formula, symmetry, system, theory, remark, result
HgMgS₂, "P-4m2, tetragonal", uniaxially strained by -3% along [100], revM06, -, calculated band gap 3.51 eV
F₆PbTi, "Fm-3m, cubic", uniaxially strained by -1.5% along [001], r²SCAN, -, lowest optical phonon at the zone centre (negative if imaginary) -49.91 cm⁻¹; mean electronic relative permittivity 2.396; long-wavelength refractive index (mean over directions) 1.548; birefringence (extraordinary less ordinary index) 0.001
K₂LiNaS₂, "P-4m2, tetragonal", -, rMGGAC, doubtful, hole mass (harmonic mean over directions) 1.520 m_e
Kr, "P6₃/mmc, hexagonal", -, HSE06+D3, without LO-TO splitting, highest zone-center phonon frequency 39 cm⁻¹